r²SCAN run on Ti4AuSi4 (space group C2/m) finished: interband ε2 (3 eV) = 13, interband ε2 (5 eV) = 12
r²SCAN run on HfZrNb14 (space group Cmmm) finished: mean Bader charge (Hf) = 0.66 e, mean Bader charge (Zr) = 0.82 e, mean Bader charge (Nb) = -0.11 e
r²SCAN run on La2AgAuSi2 (space group P-6m2) finished: states at the Fermi level = 0.29 per eV per atom
r²SCAN run on Sr2AgAl4Si3 (space group P-4m2) finished: plasma frequency = 4.28 eV, rms Fermi velocity = 6.59 ×10⁵ m/s, resistivity times mean free path = 20.8 ×10⁻¹⁶ Ω m², lowest plasma frequency = 1.34 eV, highest plasma frequency = 5.15 eV, resistivity times mean free path along best axis = 14.7 ×10⁻¹⁶ Ω m²
r²SCAN run on Sc3RhGa3Si2 (space group P-62m) finished: reflectance (450 nm) = 55 %, reflectance (550 nm) = 47 %, reflectance (633 nm) = 50 %, reflectance (650 nm) = 50 %
r2SCAN shifted to the HSE06 gap + spin-orbit coupling run on BiCuSF2 (space group Cmcm) finished: refractive index at long wavelengths = 2.36, electronic permittivity = 5.56, refractive index at 589 nm = 2.55, birefringence at long wavelengths = 0.283, birefringence at 589 nm = 0.422, onset of direct absorption at 1 per μm = 2.76 eV
r2SCAN+rVV10 run on Ba3ScBi3 (space group P2_1/c) finished: bulk over shear modulus = 2.05, longitudinal sound speed = 2.79 km/s, transverse sound speed = 1.51 km/s, mean sound speed = 1.69 km/s, Debye temperature = 144 K, minimum lattice thermal conductivity = 0.27 W/(m K)
r2SCAN+U run on hexagonal CsNiF3 (space group P63/mmc) finished: theoretical least direct gap = 5.16 eV
r²SCAN run on YNi3Si2 (space group C2/m) finished: states at the Fermi level per eV per atom of its element (Y 4d) = 0.48, states at the Fermi level per eV per atom of its element (Ni 3d) = 0.49, states at the Fermi level per eV per atom of its element (Si 3p) = 0.32
r2SCAN+U run on CuMgMn3O8 (space group Cm) finished: mean electron mass = 5.90 electron masses
r²SCAN run on ScPt2Si3 (space group C2/m) finished: interband ε2 (0.5 eV) = 48, interband ε2 (0.75 eV) = 30, interband ε2 (1 eV) = 22, interband ε2 (1.25 eV) = 18, interband ε2 (1.5 eV) = 15, interband ε2 (2 eV) = 17
r2SCAN+rVV10 run on Cs3AgCu2Cl8 (space group C2/m) finished: volume = 29.1 Å³ per atom